DFT results

Formula, Symmetry, Theory, Remark, "E_mix (ref. Au2Ag3 and Cu2Ag3, both Immm) [meV atom⁻¹]"
CuAuAg3, C2/c, EAM (force field), doubtful: the cell and its end members may not have kept one structure, -18.88